First-principles data

Within r2SCAN+rVV10 with HSE06 band edges, cubic aluminum(100) on cubic magnesium oxide (100) (remark: this method failed a lab check: a barrier's change between two metals on one substrate) is found to have a barrier height ΦBn of 3.49 eV and a barrier height ΦBp of 3.21 eV.

Within r2SCAN+rVV10 with HSE06 band edges, hexagonal niobium gallium carbide (10-10) on tetragonal yttrium phosphate (100) (remark: this method failed a lab check: a barrier's change between two metals on one substrate) is found to have a barrier height ΦBn of 2.77 eV and a barrier height ΦBp of 5.10 eV.